Calculated properties

We ran DFT-r2SCAN on 3C-SiC (F-43m) containing 3.0×10²¹ cm⁻³ of substitutional In_C (6.25% of the C sublattice) (periodic charge-neutral doping, pristine r2SCAN lattice constants, SOC not included) (remark: not checked against measurements; the valence band edge is ill-defined) and found that its calculated mean energy of the minority-spin In p level in the gap above the valence band edge is 1.41 eV, its calculated bottom of the minority-spin In p level in the gap above the valence band edge is 0.94 eV, its calculated upper edge of the minority-spin In p in-gap level relative to the VBM is 1.88 eV, its occupancy of the minority-spin in-gap In p level is 79 % and its In projection of the minority-spin In p-like in-gap band is 31 %.